Relaxed structures from a DFT study of a neutral Al atom on Si's site in clean Si(001)-2×1, strained by −3.0% in its plane

They can include metastable forms and reference structures, such as a clean host or a free molecule. Learned potentials proposed many of the starting structures, and made any amorphous part.

A slab (AlH32Si223, net moment 1 μB), relaxed in r2SCAN+rVV10 with the first 64 atoms held:
256
Lattice="14.9135 0 0 0 14.9135 0 0 0 32.5" pbc="T T F"
H 1.111 1.864 6
H 2.618 1.864 6
H 4.839 1.864 6
H 6.346 1.864 6
H 8.568 1.864 6
H 10.074 1.864 6
H 12.296 1.864 6
H 13.803 1.864 6
H 1.111 5.593 6
H 2.618 5.593 6
H 4.839 5.593 6
H 6.346 5.593 6
H 8.568 5.593 6
H 10.074 5.593 6
H 12.296 5.593 6
H 13.803 5.593 6
H 1.111 9.321 6
H 2.618 9.321 6
H 4.839 9.321 6
H 6.346 9.321 6
H 8.568 9.321 6
H 10.074 9.321 6
H 12.296 9.321 6
H 13.803 9.321 6
H 1.111 13.049 6
H 2.618 13.049 6
H 4.839 13.049 6
H 6.346 13.049 6
H 8.568 13.049 6
H 10.074 13.049 6
H 12.296 13.049 6
H 13.803 13.049 6
Si 0 1.864 6.993
Si 3.728 1.864 6.993
Si 7.457 1.864 6.993
Si 11.185 1.864 6.993
Si 0 5.593 6.993
Si 3.728 5.593 6.993
Si 7.457 5.593 6.993
Si 11.185 5.593 6.993
Si 0 9.321 6.993
Si 3.728 9.321 6.993
Si 7.457 9.321 6.993
Si 11.185 9.321 6.993
Si 0 13.049 6.993
Si 3.728 13.049 6.993
Si 7.457 13.049 6.993
Si 11.185 13.049 6.993
Si 0 0 8.38
Si 3.728 0 8.38
Si 7.457 0 8.38
Si 11.185 0 8.38
Si 0 3.728 8.38
Si 3.728 3.728 8.38
Si 7.457 3.728 8.38
Si 11.185 3.728 8.38
Si 0 7.457 8.38
Si 3.728 7.457 8.38
Si 7.457 7.457 8.38
Si 11.185 7.457 8.38
Si 0 11.185 8.38
Si 3.728 11.185 8.38
Si 7.457 11.185 8.38
Si 11.185 11.185 8.38
Si 1.864 0 9.765
Si 5.593 0 9.771
Si 9.321 -0.001 9.765
Si 13.05 0.001 9.771
Si 1.864 3.729 9.764
Si 5.592 3.729 9.771
Si 9.321 3.728 9.764
Si 13.049 3.728 9.771
Si 1.864 7.457 9.764
Si 5.593 7.456 9.771
Si 9.321 7.456 9.764
Si 13.05 7.457 9.771
Si 1.864 11.186 9.765
Si 5.592 11.185 9.771
Si 9.321 11.186 9.765
Si 13.049 11.184 9.771
Si 1.864 1.864 11.149
Si 9.322 1.864 11.149
Si 1.863 9.322 11.149
Si 9.321 9.321 11.149
Si 5.593 1.864 11.162
Si 13.049 1.864 11.163
Si 1.863 5.593 11.151
Si 5.593 5.593 11.164
Si 9.322 5.592 11.151
Si 13.049 5.593 11.162
Si 5.593 9.321 11.163
Si 13.049 9.321 11.163
Si 1.863 13.05 11.153
Si 5.593 13.049 11.163
Si 9.322 13.049 11.153
Si 13.049 13.049 11.16
Si 0.008 1.864 12.545
Si 3.721 1.865 12.544
Si 7.465 1.864 12.543
Si 11.178 1.864 12.546
Si 0.007 5.592 12.546
Si 3.72 5.594 12.545
Si 7.465 5.591 12.546
Si 11.179 5.593 12.546
Si 0.007 9.321 12.546
Si 3.721 9.321 12.543
Si 7.464 9.32 12.544
Si 11.177 9.321 12.545
Si 0.004 13.049 12.546
Si 7.463 13.048 12.546
Si 11.181 13.049 12.546
Si 3.722 13.051 12.546
Si 0.006 0.001 13.934
Si 3.712 0.002 13.938
Si 7.465 0.001 13.935
Si 11.171 0 13.936
Si 0.015 3.728 13.935
Si 3.718 3.729 13.935
Si 7.474 3.726 13.936
Si 11.177 3.728 13.935
Si 0.008 7.457 13.935
Si 3.711 7.459 13.936
Si 7.467 7.457 13.935
Si 11.17 7.458 13.935
Si 0.014 11.186 13.936
Si 3.72 11.184 13.935
Si 7.473 11.183 13.938
Si 11.179 11.185 13.934
Si 5.589 0.004 15.302
Si 13.045 0.008 15.305
Si 1.868 3.729 15.348
Si 5.596 3.727 15.297
Si 9.327 3.727 15.349
Si 13.054 3.728 15.302
Si 1.858 7.458 15.349
Si 5.589 7.458 15.297
Si 9.318 7.457 15.348
Si 13.045 7.457 15.302
Si 1.868 11.189 15.346
Si 5.596 11.182 15.302
Si 9.328 11.187 15.347
Si 13.054 11.177 15.305
Si 1.857 14.912 15.347
Si 9.317 14.91 15.346
Si 1.856 1.862 16.745
Si 5.592 1.869 16.69
Si 9.326 1.86 16.745
Si 13.046 1.871 16.693
Si 1.864 5.593 16.748
Si 5.593 5.593 16.68
Si 9.322 5.592 16.748
Si 13.049 5.593 16.68
Si 1.859 9.326 16.745
Si 5.593 9.317 16.69
Si 9.329 9.324 16.745
Si 13.053 9.314 16.693
Si 5.593 13.049 16.682
Si 13.049 13.049 16.671
Si 1.871 13.05 16.751
Si 9.315 13.049 16.751
Si 3.751 1.859 18.099
Si 7.432 1.867 18.1
Si 11.213 1.869 18.117
Si 14.88 1.876 18.113
Si 3.763 5.593 18.1
Si 7.423 5.593 18.1
Si 11.22 5.591 18.103
Si 14.879 5.594 18.103
Si 3.753 9.319 18.101
Si 7.434 9.327 18.099
Si 11.219 9.309 18.113
Si 14.885 9.316 18.118
Si 7.415 13.047 18.111
Si 14.879 13.045 18.092
Si 3.77 13.052 18.111
Si 11.22 13.053 18.093
Si 3.807 0.003 19.511
Si 7.415 0.005 19.499
Si 3.752 3.724 19.491
Si 7.383 3.729 19.501
Si 11.199 3.739 19.506
Si 14.839 3.743 19.508
Si 11.259 7.443 19.508
Si 14.899 7.446 19.506
Si 3.802 7.456 19.501
Si 7.434 7.461 19.491
Si 3.77 11.181 19.499
Si 7.378 11.182 19.511
Si 11.221 11.191 19.477
Si 14.842 11.191 19.494
Si 11.257 14.908 19.494
Si 14.878 14.907 19.477
Si 9.337 0.003 20.775
Si 1.843 3.752 20.796
Si 9.285 3.765 20.81
Si 1.901 7.42 20.81
Si 9.342 7.433 20.795
Si 1.848 11.183 20.775
Si 9.31 11.194 20.769
Si 1.876 14.904 20.769
Si 5.558 3.726 20.948
Si 5.627 7.46 20.948
Si 5.623 0.015 21.007
Si 13.012 3.733 20.984
Si 13.086 7.452 20.984
Si 5.563 11.171 21.007
Si 13.018 11.196 20.972
Si 13.081 14.903 20.972
Si 1.853 1.861 22.118
Si 9.316 1.871 22.134
Si 1.869 9.313 22.134
Si 9.332 9.324 22.119
Si 9.32 13.053 22.149
Si 1.876 5.577 22.238
Si 9.31 5.608 22.238
Si 1.866 13.046 22.15
Si 5.59 1.897 22.446
Si 13.048 1.853 22.382
Si 13.049 5.593 22.417
Si 5.595 9.289 22.446
Si 13.05 9.332 22.382
Si 5.593 13.05 22.434
Si 13.05 13.049 22.412
Al 5.592 5.593 22.549
Si 3.596 1.827 23.686
Si 11.099 1.764 23.665
Si 0.08 1.956 23.674
Si 7.569 1.967 23.719
Si 0.052 5.438 23.737
Si 11.133 5.747 23.736
Si 3.616 9.22 23.718
Si 11.106 9.229 23.675
Si 0.086 9.42 23.665
Si 7.589 9.36 23.687
Si 0.088 12.908 23.709
Si 7.549 12.888 23.718
Si 3.637 13.212 23.719
Si 11.097 13.19 23.709
Si 7.587 5.422 23.891
Si 3.598 5.766 23.892
Si 2.72 11.223 24.436
Si 10.196 11.202 24.441
Si 0.99 14.896 24.442
Si 8.465 14.878 24.436
Si 10.259 3.747 24.478
Si 2.635 3.783 24.507
Si 0.927 7.438 24.479
Si 8.55 7.404 24.508
Si 10.66 0.032 25.229
Si 3.186 0.062 25.233
Si 7.999 11.125 25.233
Si 0.525 11.152 25.229
Si 8.106 3.637 25.338
Si 0.43 3.672 25.265
Si 10.756 7.512 25.265
Si 3.079 7.551 25.338

A slab (AlH32Si223, net moment 1 μB), relaxed in r2SCAN+rVV10 with the first 64 atoms held:
256
Lattice="14.9135 0 0 0 14.9135 0 0 0 32.5" pbc="T T F"
H 1.111 1.864 6
H 2.618 1.864 6
H 4.839 1.864 6
H 6.346 1.864 6
H 8.568 1.864 6
H 10.074 1.864 6
H 12.296 1.864 6
H 13.803 1.864 6
H 1.111 5.593 6
H 2.618 5.593 6
H 4.839 5.593 6
H 6.346 5.593 6
H 8.568 5.593 6
H 10.074 5.593 6
H 12.296 5.593 6
H 13.803 5.593 6
H 1.111 9.321 6
H 2.618 9.321 6
H 4.839 9.321 6
H 6.346 9.321 6
H 8.568 9.321 6
H 10.074 9.321 6
H 12.296 9.321 6
H 13.803 9.321 6
H 1.111 13.049 6
H 2.618 13.049 6
H 4.839 13.049 6
H 6.346 13.049 6
H 8.568 13.049 6
H 10.074 13.049 6
H 12.296 13.049 6
H 13.803 13.049 6
Si 0 1.864 6.993
Si 3.728 1.864 6.993
Si 7.457 1.864 6.993
Si 11.185 1.864 6.993
Si 0 5.593 6.993
Si 3.728 5.593 6.993
Si 7.457 5.593 6.993
Si 11.185 5.593 6.993
Si 0 9.321 6.993
Si 3.728 9.321 6.993
Si 7.457 9.321 6.993
Si 11.185 9.321 6.993
Si 0 13.049 6.993
Si 3.728 13.049 6.993
Si 7.457 13.049 6.993
Si 11.185 13.049 6.993
Si 0 0 8.38
Si 3.728 0 8.38
Si 7.457 0 8.38
Si 11.185 0 8.38
Si 0 3.728 8.38
Si 3.728 3.728 8.38
Si 7.457 3.728 8.38
Si 11.185 3.728 8.38
Si 0 7.457 8.38
Si 3.728 7.457 8.38
Si 7.457 7.457 8.38
Si 11.185 7.457 8.38
Si 0 11.185 8.38
Si 3.728 11.185 8.38
Si 7.457 11.185 8.38
Si 11.185 11.185 8.38
Si 1.864 0 9.765
Si 5.592 0 9.771
Si 9.321 -0.001 9.765
Si 13.049 0.001 9.771
Si 1.864 3.729 9.764
Si 5.593 3.729 9.771
Si 9.321 3.728 9.764
Si 13.05 3.728 9.771
Si 1.864 7.457 9.764
Si 5.592 7.457 9.771
Si 9.321 7.457 9.764
Si 13.049 7.457 9.771
Si 1.864 11.186 9.765
Si 5.593 11.185 9.771
Si 9.321 11.186 9.765
Si 13.05 11.184 9.771
Si 1.863 1.864 11.15
Si 9.322 1.864 11.149
Si 1.864 9.321 11.149
Si 9.322 9.321 11.15
Si 5.593 1.864 11.163
Si 13.05 1.864 11.163
Si 1.863 5.593 11.15
Si 5.593 5.593 11.163
Si 9.322 5.592 11.15
Si 13.049 5.593 11.162
Si 5.593 9.321 11.163
Si 13.049 9.321 11.163
Si 1.863 13.049 11.152
Si 5.593 13.049 11.163
Si 9.322 13.049 11.152
Si 13.049 13.049 11.159
Si 0.008 1.864 12.546
Si 3.721 1.866 12.544
Si 7.465 1.863 12.544
Si 11.178 1.864 12.545
Si 0.006 5.593 12.545
Si 3.72 5.593 12.545
Si 7.465 5.592 12.545
Si 11.179 5.592 12.545
Si 0.008 9.321 12.545
Si 3.721 9.322 12.544
Si 7.465 9.319 12.544
Si 11.178 9.321 12.546
Si 3.722 13.05 12.546
Si 7.464 13.049 12.546
Si 11.182 13.049 12.545
Si 0.004 13.05 12.545
Si 0.015 0 13.935
Si 3.72 0.002 13.935
Si 7.473 0 13.937
Si 11.18 -0.001 13.933
Si 0.008 3.729 13.934
Si 3.711 3.729 13.936
Si 7.468 3.727 13.934
Si 11.17 3.728 13.935
Si 0.015 7.457 13.935
Si 3.718 7.458 13.934
Si 7.474 7.456 13.936
Si 11.177 7.456 13.934
Si 0.005 11.186 13.933
Si 3.712 11.185 13.937
Si 7.465 11.183 13.935
Si 11.171 11.185 13.935
Si 1.869 0 15.346
Si 5.596 0.002 15.301
Si 13.054 0.007 15.304
Si 1.858 3.731 15.348
Si 5.59 3.729 15.297
Si 9.318 3.726 15.347
Si 13.046 3.729 15.302
Si 1.867 7.459 15.347
Si 5.596 7.456 15.297
Si 9.327 7.454 15.348
Si 13.053 7.456 15.302
Si 1.856 11.192 15.345
Si 5.589 11.183 15.301
Si 9.317 11.185 15.346
Si 13.045 11.178 15.304
Si 9.33 14.907 15.345
Si 1.861 1.864 16.745
Si 5.594 1.868 16.687
Si 9.331 1.857 16.742
Si 13.054 1.872 16.69
Si 1.863 5.596 16.748
Si 5.593 5.593 16.682
Si 9.322 5.589 16.748
Si 13.049 5.593 16.682
Si 1.854 9.328 16.742
Si 5.592 9.316 16.687
Si 9.325 9.321 16.745
Si 13.044 9.314 16.69
Si 5.593 13.049 16.684
Si 13.049 13.049 16.672
Si 9.315 13.046 16.75
Si 1.87 13.052 16.75
Si 3.756 1.872 18.099
Si 7.436 1.853 18.093
Si 11.221 1.87 18.11
Si 14.886 1.875 18.115
Si 3.761 5.597 18.102
Si 7.424 5.588 18.101
Si 11.22 5.588 18.105
Si 14.879 5.597 18.105
Si 3.749 9.332 18.093
Si 7.43 9.313 18.099
Si 11.212 9.311 18.115
Si 14.877 9.315 18.11
Si 7.416 13.048 18.112
Si 11.22 13.039 18.094
Si 3.769 13.051 18.112
Si 14.879 13.06 18.094
Si 3.771 0.011 19.498
Si 7.38 0.002 19.51
Si 14.843 0.002 19.494
Si 3.804 3.733 19.502
Si 7.435 3.715 19.487
Si 11.26 3.735 19.508
Si 14.901 3.743 19.507
Si 11.198 7.442 19.507
Si 3.75 7.47 19.487
Si 7.382 7.452 19.502
Si 14.839 7.45 19.508
Si 3.805 11.183 19.51
Si 7.414 11.174 19.498
Si 11.256 11.183 19.494
Si 14.876 11.195 19.475
Si 11.223 14.903 19.475
Si 1.85 0.015 20.775
Si 9.343 3.739 20.796
Si 1.902 3.77 20.811
Si 1.843 7.447 20.796
Si 9.283 7.415 20.81
Si 1.873 11.201 20.767
Si 9.335 11.171 20.775
Si 9.312 14.898 20.767
Si 5.631 3.724 20.947
Si 5.554 7.463 20.946
Si 5.564 0.016 21.005
Si 13.087 3.733 20.984
Si 13.011 7.452 20.985
Si 5.621 11.169 21.005
Si 13.08 11.194 20.972
Si 13.019 14.904 20.972
Si 1.872 1.88 22.142
Si 9.333 1.85 22.123
Si 1.852 9.335 22.123
Si 9.313 9.305 22.141
Si 9.321 13.038 22.142
Si 1.864 13.061 22.141
Si 1.876 5.617 22.231
Si 9.31 5.569 22.231
Si 5.599 1.897 22.449
Si 13.052 1.853 22.386
Si 13.049 5.593 22.416
Si 5.586 9.289 22.448
Si 13.047 9.332 22.386
Si 13.049 13.049 22.409
Si 5.592 13.05 22.435
Al 5.593 5.594 22.54
Si 0.087 1.759 23.674
Si 7.59 1.804 23.694
Si 3.622 1.988 23.726
Si 11.108 1.963 23.681
Si 11.129 5.444 23.732
Si 0.057 5.74 23.731
Si 0.077 9.221 23.682
Si 7.563 9.199 23.724
Si 3.595 9.384 23.695
Si 11.098 9.425 23.673
Si 3.63 12.911 23.711
Si 11.095 12.915 23.702
Si 0.091 13.183 23.701
Si 7.554 13.19 23.712
Si 3.597 5.455 23.88
Si 7.588 5.734 23.881
Si 0.988 11.195 24.445
Si 8.463 11.2 24.44
Si 2.722 14.901 24.441
Si 10.198 14.903 24.445
Si 0.93 3.742 24.484
Si 8.551 3.759 24.517
Si 2.634 7.429 24.519
Si 10.255 7.442 24.484
Si 0.525 0.022 25.229
Si 8.001 0.037 25.235
Si 3.184 11.15 25.235
Si 10.66 11.161 25.229
Si 3.089 3.666 25.331
Si 10.759 3.68 25.268
Si 0.425 7.504 25.268
Si 8.096 7.522 25.332

A slab (AlH32Si223, net moment 1 μB), relaxed in r2SCAN+rVV10 with the first 64 atoms held:
256
Lattice="14.9135 0 0 0 14.9135 0 0 0 32.5" pbc="T T F"
H 1.111 1.864 6
H 2.618 1.864 6
H 4.839 1.864 6
H 6.346 1.864 6
H 8.568 1.864 6
H 10.074 1.864 6
H 12.296 1.864 6
H 13.803 1.864 6
H 1.111 5.593 6
H 2.618 5.593 6
H 4.839 5.593 6
H 6.346 5.593 6
H 8.568 5.593 6
H 10.074 5.593 6
H 12.296 5.593 6
H 13.803 5.593 6
H 1.111 9.321 6
H 2.618 9.321 6
H 4.839 9.321 6
H 6.346 9.321 6
H 8.568 9.321 6
H 10.074 9.321 6
H 12.296 9.321 6
H 13.803 9.321 6
H 1.111 13.049 6
H 2.618 13.049 6
H 4.839 13.049 6
H 6.346 13.049 6
H 8.568 13.049 6
H 10.074 13.049 6
H 12.296 13.049 6
H 13.803 13.049 6
Si 0 1.864 6.993
Si 3.728 1.864 6.993
Si 7.457 1.864 6.993
Si 11.185 1.864 6.993
Si 0 5.593 6.993
Si 3.728 5.593 6.993
Si 7.457 5.593 6.993
Si 11.185 5.593 6.993
Si 0 9.321 6.993
Si 3.728 9.321 6.993
Si 7.457 9.321 6.993
Si 11.185 9.321 6.993
Si 0 13.049 6.993
Si 3.728 13.049 6.993
Si 7.457 13.049 6.993
Si 11.185 13.049 6.993
Si 0 0 8.38
Si 3.728 0 8.38
Si 7.457 0 8.38
Si 11.185 0 8.38
Si 0 3.728 8.38
Si 3.728 3.728 8.38
Si 7.457 3.728 8.38
Si 11.185 3.728 8.38
Si 0 7.457 8.38
Si 3.728 7.457 8.38
Si 7.457 7.457 8.38
Si 11.185 7.457 8.38
Si 0 11.185 8.38
Si 3.728 11.185 8.38
Si 7.457 11.185 8.38
Si 11.185 11.185 8.38
Si 1.865 0 9.764
Si 5.593 -0.001 9.772
Si 9.321 0 9.764
Si 13.049 -0.001 9.772
Si 1.864 3.73 9.764
Si 5.593 3.729 9.771
Si 9.321 3.729 9.764
Si 13.049 3.729 9.771
Si 1.864 7.456 9.764
Si 5.593 7.456 9.772
Si 9.321 7.456 9.764
Si 13.049 7.456 9.771
Si 1.864 11.187 9.766
Si 5.593 11.185 9.772
Si 9.321 11.185 9.764
Si 13.049 11.185 9.772
Si 1.864 1.865 11.147
Si 9.321 1.865 11.149
Si 9.321 5.592 11.15
Si 1.863 9.32 11.148
Si 9.321 9.32 11.149
Si 9.321 13.05 11.149
Si 5.593 1.865 11.162
Si 13.048 1.865 11.162
Si 1.864 5.592 11.152
Si 5.593 5.592 11.164
Si 13.049 5.592 11.164
Si 5.593 9.32 11.163
Si 13.048 9.32 11.162
Si 5.593 13.049 11.164
Si 13.049 13.049 11.164
Si 1.865 13.052 11.153
Si 0.007 1.866 12.541
Si 3.72 1.866 12.542
Si 7.465 1.865 12.544
Si 11.176 1.867 12.545
Si 0.007 5.591 12.547
Si 3.721 5.592 12.547
Si 7.466 5.591 12.546
Si 11.177 5.593 12.546
Si 0.007 9.319 12.543
Si 3.72 9.318 12.542
Si 7.465 9.319 12.545
Si 11.177 9.32 12.545
Si 3.722 13.049 12.549
Si 7.466 13.049 12.545
Si 0.007 13.052 12.548
Si 11.177 13.051 12.546
Si 0.003 0.007 13.934
Si 3.712 0.005 13.933
Si 7.467 0.001 13.933
Si 11.165 0.004 13.935
Si 0.016 3.725 13.936
Si 3.72 3.726 13.935
Si 7.476 3.727 13.937
Si 11.174 3.729 13.937
Si 0.008 7.456 13.934
Si 3.713 7.457 13.936
Si 7.468 7.455 13.936
Si 11.166 7.457 13.936
Si 0.02 11.183 13.931
Si 3.719 11.179 13.933
Si 7.476 11.184 13.933
Si 11.175 11.185 13.933
Si 1.856 -0.001 15.342
Si 5.59 0.006 15.297
Si 13.039 0.019 15.302
Si 1.869 3.721 15.349
Si 5.598 3.726 15.299
Si 13.052 3.73 15.3
Si 1.859 7.452 15.348
Si 5.59 7.454 15.3
Si 13.043 7.46 15.299
Si 5.598 11.175 15.294
Si 9.327 11.183 15.35
Si 13.057 11.192 15.292
Si 9.315 0.006 15.352
Si 9.326 3.73 15.355
Si 9.317 7.454 15.353
Si 1.87 11.175 15.351
Si 1.859 1.856 16.749
Si 5.603 1.866 16.686
Si 13.027 1.878 16.698
Si 1.865 5.587 16.745
Si 5.596 5.589 16.679
Si 13.049 5.594 16.677
Si 5.609 9.315 16.683
Si 13.051 9.33 16.672
Si 1.86 13.047 16.738
Si 5.58 13.046 16.66
Si 9.319 13.051 16.743
Si 13.053 13.06 16.665
Si 9.319 1.868 16.759
Si 9.322 5.592 16.757
Si 1.869 9.31 16.754
Si 9.324 9.319 16.752
Si 3.766 1.84 18.095
Si 7.428 1.877 18.124
Si 11.2 1.894 18.141
Si 14.869 1.866 18.101
Si 3.764 5.576 18.097
Si 7.419 5.586 18.11
Si 11.227 5.599 18.107
Si 14.88 5.591 18.099
Si 3.778 9.297 18.101
Si 7.433 9.303 18.12
Si 11.228 9.333 18.1
Si 14.875 9.32 18.102
Si 3.756 13.039 18.091
Si 7.405 13.041 18.078
Si 11.227 13.073 18.086
Si 14.878 13.054 18.094
Si 11.248 0.006 19.502
Si 14.867 0.001 19.487
Si 3.76 3.703 19.476
Si 7.401 3.743 19.529
Si 14.829 3.73 19.491
Si 11.172 3.768 19.54
Si 3.833 7.431 19.494
Si 7.465 7.436 19.516
Si 11.274 7.469 19.485
Si 14.887 7.453 19.49
Si 3.758 11.171 19.472
Si 7.374 11.189 19.48
Si 11.224 11.215 19.47
Si 14.838 11.191 19.484
Si 3.799 14.892 19.493
Si 7.402 14.895 19.472
Si 9.302 11.262 20.744
Si 1.876 0 20.767
Si 1.842 3.708 20.758
Si 9.392 7.436 20.796
Si 1.904 7.462 20.757
Si 1.842 11.174 20.763
Si 9.31 14.91 20.759
Si 9.275 3.844 20.879
Si 13.069 0.002 20.988
Si 5.553 3.687 20.975
Si 13.013 3.723 20.982
Si 5.649 7.412 20.994
Si 13.081 7.453 20.985
Si 5.553 11.167 20.964
Si 13.022 11.204 20.969
Si 5.616 14.878 20.982
Si 9.315 9.371 22.026
Si 9.299 1.878 22.066
Si 1.895 5.585 22.095
Si 1.873 9.316 22.147
Si 1.857 13.042 22.121
Si 1.854 1.858 22.152
Si 9.303 13.079 22.178
Si 5.581 1.823 22.404
Si 13.04 1.868 22.41
Si 5.582 5.528 22.419
Si 13.107 5.581 22.411
Si 5.576 9.297 22.376
Si 13.088 9.334 22.379
Si 5.589 13.011 22.411
Si 13.039 13.053 22.418
Al 9.412 5.732 22.52
Si 11.038 1.777 23.616
Si 7.565 1.852 23.643
Si 7.575 9.346 23.567
Si 11.089 9.324 23.576
Si 3.635 1.71 23.712
Si 0.075 1.995 23.714
Si 0.156 5.478 23.66
Si 3.623 5.674 23.676
Si 3.651 9.174 23.71
Si 0.099 9.454 23.714
Si 7.517 12.816 23.746
Si 0.094 12.942 23.685
Si 3.622 13.135 23.68
Si 11.094 13.211 23.734
Si 7.34 5.26 23.946
Si 11.445 5.565 24.064
Si 0.987 0.011 24.445
Si 2.728 3.693 24.442
Si 8.17 7.279 24.437
Si 1.015 7.469 24.432
Si 2.733 11.152 24.442
Si 10.143 11.237 24.445
Si 8.458 14.79 24.432
Si 10.195 3.751 24.471
Si 10.443 7.466 24.817
Si 10.65 0.067 25.232
Si 0.531 3.749 25.234
Si 3.211 7.418 25.227
Si 7.952 11.023 25.222
Si 0.535 11.204 25.238
Si 3.186 14.873 25.234
Si 7.996 3.497 25.32
